| Crystal | System | Theory | Remark | E(pre-reaction complex) − E(empty glass) − E(free molecule) [eV] |
|---|---|---|---|---|
| a-Ta3N5 | reaction Ta-N + NH3 → Ta-NH2 + H-N of one molecule with one Ta-N bond, at one 2.04 Å bond picked as typical, with the attacked Ta bonded to 6 N, and the leaving N to 4 Ta at angles of 99°, 112° and 127° to the bond | PBE0-D3(BJ) on r2SCAN+rVV10 geometries | not checked against measurements; a learned potential made the glass; other bonds change too; the search is unsure in glasses with a metal | -0.72 |
| SiO2 (amorphous, densified) | reaction Si-O + HCl → Si-Cl + H-O of one molecule with one Si-O bond, at one 1.62 Å bond picked as typical, with the attacked Si bonded to 4 O, and the leaving O to 2 Si at an angle of 139° to the bond | PBE0-D3(BJ) on r2SCAN+rVV10 geometries | not checked against measurements; the glass is a bond-switching model | 0.75 |
| a-Zn2SiO4 | reaction Zn-O + HF → Zn-F + H-O of one molecule with one Zn-O bond, at one 1.95 Å bond picked as typical, with the attacked Zn bonded to 4 O, and the leaving O to 1 Si and 2 Zn at angles of 109° and 135° to the bond | r2SCAN+rVV10 | not checked against measurements; a learned potential made the glass; the search is unsure in glasses with a metal | -0.41 |
| borophosphosilicate glass (BPSG) with 3 B and 2 P atoms per 14 Si atoms (Si28B6P4O75 cell) | reaction P=O + H2 → P(H)-OH of one molecule with one P=O bond, at one 1.45 Å bond picked as typical, with the attacked P bonded to O at 1.45, O at 1.57, O at 1.57 and O at 1.58 Å, and the double bond's O to 1 P | r2SCAN+rVV10 | not checked against measurements; the glass is a bond-switching model | -0.11 |
| a-Y2Si2O7 | reaction Si-O + NH3 → Si-NH2 + H-O of one molecule with one Si-O bond, at one 1.61 Å bond picked for a low transition state, with the attacked Si bonded to 4 O, and the leaving O to 1 Si and 2 Y at angles of 120° and 130° to the bond | PBE0-D3(BJ) on r2SCAN+rVV10 geometries | not checked against measurements; a learned potential made the glass; other bonds change too; the search is unsure in glasses with a metal | -0.80 |
| amorphous SiO2 with one OH group per six Si atoms (Si36O75H6 model) | reaction Si-OH + CH3OH → Si-OCH3 + H2O of one molecule with one Si-OH bond, at one 1.61 Å bond picked as typical, with the attacked Si bonded to 4 O, and the leaving O to 1 H and 1 Si at an angle of 122° to the bond | PBE0-D3(BJ) on r2SCAN+rVV10 geometries | not checked against measurements; the glass is a bond-switching model | -0.04 |
| amorphous WO3 | reaction W-O + NH3 → W-NH2 + H-O of one molecule with one W-O bond, at one 1.69 Å bond picked as typical, with the attacked W bonded to 6 O, and the leaving O to 1 W | r2SCAN on r2SCAN+rVV10 geometries | not checked against measurements; a learned potential made the glass; other bonds change too; its cells are open ones, with large voids; the search is unsure in glasses with a metal | -1.14 |
| a-La2O3 | reaction La-O + H2 → La-H + H-O of one molecule with one La-O bond, at one 2.39 Å bond picked for a low transition state and for a low product, with the attacked La bonded to 6 O, and the leaving O to 3 La at angles of 105° and 106° to the bond | rev-vdW-DF2 on r2SCAN+rVV10 geometries | not checked against measurements; a learned potential made the glass; the search is unsure in glasses with a metal | 0.14 |
| a-MgSiO3 | reaction Si-O + H2 → Si-H + H-O of one molecule with one Si-O bond, at one 1.73 Å bond picked as typical, with the attacked Si bonded to 4 O, and the leaving O to 2 Si and 1 Mg at angles of 94° and 158° to the bond | r2SCAN+rVV10 | not checked against measurements; a learned potential made the glass; the search is unsure in glasses with a metal | 1.04 |
| silicon-rich hydrogenated amorphous silicon nitride (SiN:H) with 13% H (modelled as Si52N56H16) | reaction Si-H + HBr → Si-Br + H2 of one molecule with one Si-H bond, at one 1.48 Å bond picked for a low transition state, with the attacked Si bonded to 1 H and 3 N, and the leaving H to 1 Si | rev-vdW-DF2 on r2SCAN+rVV10 geometries | not checked against measurements; the glass is a bond-switching model | -0.40 |
| a-GeS2 | reaction Ge-S + H2S → Ge-SH + H-S of one molecule with one Ge-S bond, at one 2.14 Å bond picked for a low transition state, with the attacked Ge bonded to 3 S, and the leaving S to 2 Ge at an angle of 100° to the bond | PBE0-D3(BJ) on r2SCAN+rVV10 geometries | not checked against measurements; a learned potential made the glass | -1.22 |
| Si40C44H60 model of a-SiC:H at 42 at% H | reaction Si-CH3 + CH3OH → Si-OCH3 + CH4 of one molecule with one Si-CH3 bond, at one 1.87 Å bond picked for a low transition state, with the attacked Si bonded to 1 H and 3 C, and the leaving C to 3 H and 1 Si at angles of 107°, 112° and 114° to the bond | PBE0-D3(BJ) on r2SCAN+rVV10 geometries | not checked against measurements; the glass is a bond-switching model | -0.12 |
| silicon (amorphous, hydrogenated, 10 at.% H, cell formula H12Si108) | reaction Si-H + HCl → Si-Cl + H2 of one molecule with one Si-H bond, at one 1.5 Å bond picked as typical, with the attacked Si bonded to H at 1.50, Si at 2.38, Si at 2.39 and Si at 2.41 Å, and the leaving H to 1 Si | rev-vdW-DF2 on r2SCAN+rVV10 geometries | not checked against measurements; a learned potential made the glass; some cells of the glass have a lower form | 0.78 |
| a-Hf2Si2O5N2 | reaction Hf-N + H2 → Hf-H + H-N of one molecule with one Hf-N bond, at one 2.22 Å bond picked as typical, with the attacked Hf bonded to 3 O and 4 N, and the leaving N to 4 Hf at angles of 94°, 112° and 113° to the bond | PBE0-D3(BJ) on r2SCAN+rVV10 geometries | not checked against measurements; a learned potential made the glass; the search is unsure in glasses with a metal; includes a lasting rearrangement of the glass | -0.31 |
| amorphous ZnSnO3 | reaction Sn-O + NH3 → Sn-NH2 + H-O of one molecule with one Sn-O bond, at one 2.06 Å bond picked as typical, with the attacked Sn bonded to 6 O, and the leaving O to 2 Zn and 2 Sn at angles of 91°, 98° and 104° to the bond | r2SCAN+rVV10 | not checked against measurements; a learned potential made the glass; other bonds change too; the search is unsure in glasses with a metal; includes a lasting rearrangement of the glass | 1.33 |
| a-HfSiO4 | reaction Si-O + NH3 → Si-NH2 + H-O of one molecule with one Si-O bond, at one 1.6 Å bond picked for a low transition state, with the attacked Si bonded to 4 O, and the leaving O to 2 Si at an angle of 130° to the bond | PBE0-D3(BJ) on r2SCAN+rVV10 geometries | not checked against measurements; a learned potential made the glass; other bonds change too; the search is unsure in glasses with a metal | -1.24 |
| a-GeSe | reaction Ge-Ge + HF → Ge-F + H-Ge of one molecule with one Ge-Ge bond, at one 2.59 Å bond picked for a low transition state, with the attacked Ge bonded to 2 Se and 1 Ge, and the leaving Ge to 3 Se and 1 Ge at angles of 107°, 116° and 122° to the bond | rev-vdW-DF2 on r2SCAN+rVV10 geometries | not checked against measurements; a learned potential made the glass | -0.09 |
| a-SiCN:H (21 at.% H, Si46N32C26H28) | reaction Si-N + H2 → Si-H + H-N of one molecule with one Si-N bond, at one 1.74 Å bond picked as typical, with the attacked Si bonded to 2 N and 2 C, and the leaving N to 3 Si at angles of 90° and 129° to the bond | PBE0-D3(BJ) on r2SCAN+rVV10 geometries | not checked against measurements; the glass is a bond-switching model; this glass's gap and easiest reactions may be those of defects | 1.36 |
| a-HfAl2O5 | reaction Hf-O + NH3 → Hf-NH2 + H-O of one molecule with one Hf-O bond, at one 2.12 Å bond picked as typical, with the attacked Hf bonded to 6 O, and the leaving O to 2 Al and 1 Hf at angles of 117° and 132° to the bond | PBE0-D3(BJ) on r2SCAN+rVV10 geometries | not checked against measurements; a learned potential made the glass; other bonds change too; the search is unsure in glasses with a metal | 0.27 |
| a-Na2Si2O5 | reaction Na-O + NH3 → Na-NH2 + H-O of one molecule with one Na-O bond, at one 2.2 Å bond picked for a low transition state and for a low product, with the attacked Na bonded to 3 O, and the leaving O to 1 Si and 2 Na at angles of 87° and 145° to the bond | r2SCAN on r2SCAN+rVV10 geometries | not checked against measurements; a learned potential made the glass; other bonds change too; the search is unsure in glasses with a metal; includes a lasting rearrangement of the glass | -0.42 |
| amorphous Al2SiO5 | reaction Al-O + HCl → Al-Cl + H-O of one molecule with one Al-O bond, at one 1.92 Å bond picked for a low transition state, with the attacked Al bonded to 5 O, and the leaving O to 3 Al at angles of 124° and 127° to the bond | r2SCAN on r2SCAN+rVV10 geometries | not checked against measurements; a learned potential made the glass; the search is unsure in glasses with a metal | -0.33 |
| a-SrTiO3 | reaction Sr-O + H2 → Sr-H + H-O of one molecule with one Sr-O bond, at one 2.59 Å bond picked as typical, with the attacked Sr bonded to 7 O, and the leaving O to 1 Ti and 3 Sr at angles of 89°, 97° and 110° to the bond | PBE0-D3(BJ) on r2SCAN+rVV10 geometries | not checked against measurements; a learned potential made the glass; other bonds change too; the search is unsure in glasses with a metal | 0.39 |
| a-La2Si2O7 | reaction Si-O + HF → Si-F + H-O of one molecule with one Si-O bond, at one 1.61 Å bond picked for a low transition state, with the attacked Si bonded to 4 O, and the leaving O to 1 Si and 2 La at angles of 121° and 125° to the bond | PBE0-D3(BJ) on r2SCAN+rVV10 geometries | not checked against measurements; a learned potential made the glass; other bonds change too; the search is unsure in glasses with a metal | -0.48 |
| a-Ga2O3 | reaction Ga-O + NH3 → Ga-NH2 + H-O of one molecule with one Ga-O bond, at one 1.79 Å bond picked for a low transition state and for a low product, with the attacked Ga bonded to 4 O, and the leaving O to 2 Ga at an angle of 103° to the bond | r2SCAN on r2SCAN+rVV10 geometries | not checked against measurements; a learned potential made the glass; other bonds change too; the search is unsure in glasses with a metal; includes a lasting rearrangement of the glass | -0.84 |